| formula | space group | functional | result |
|---|---|---|---|
| Mg3Cu2 | P-3m1 | r²SCAN | density of states N(E) averaged over approximately EF ± 0.2 eV 0.446 states/eV per atom; intraband plasma frequency ωp (isotropic average) 7.283 eV; intraband plasma frequency ωp (E ∥ ab) 7.232 eV; c-axis Drude plasma frequency 7.383 eV; product of resistivity and electron mean free path, averaged over directions 8.782 10⁻¹⁶ Ω m²; resistivity–mean free path product in the basal plane 9.131 10⁻¹⁶ Ω m² |
| WRu3Si4 | R3 | r²SCAN | density of states N(E) averaged over approximately EF ± 0.2 eV 0.533 states/eV per atom |
| Ag2HgPbSe2Te2 | Fmm2 | HSE | density of states N(E) averaged over approximately EF ± 0.2 eV 0.100 states/eV per atom |
| MoWAl | Cmcm | GGA-PBEsol | density of states N(E) averaged over approximately EF ± 0.2 eV 0.565 states/eV per atom; Hill-averaged shear modulus GH 101.4 GPa; Hill-averaged Young's modulus 263.8 GPa; intraband plasma frequency ωp (isotropic average) 5.606 eV; product of resistivity and electron mean free path, averaged over directions 9.623 10⁻¹⁶ Ω m²; Poisson's ratio (Hill) 0.301 |